First-principles data

KTeOF3 [P21], neutral F vacancy (site 1 of 3), 24-atom cell, from the pure elements by r²SCAN → formation energy E_f 4.4 eV